Simulation summary

PET-OMat-S (machine-learned potential) run on UCoGa5 (space group P4/mmm), +3% uniaxial strain along [001], other dimensions held (remark: without LO-TO splitting) finished: ω_max(Γ) = 233 cm⁻¹
PET-OMAD-S (machine-learned potential) run on C1 N2 Ti1 Zr2 (space group No. 156) (remark: without LO-TO splitting) finished: ω_max(Γ) = 617 cm⁻¹
DFT-PBEsol run on Cs2 Mg1 Se4 Sn1 (space group No. 121) (remark: without LO-TO splitting) finished: ω_max(Γ) = 279 cm⁻¹
r²SCAN+D3(BJ) run on C6H4S4 (space group P21/c) (remark: without LO-TO splitting) finished: ω_max(Γ) = 3225 cm⁻¹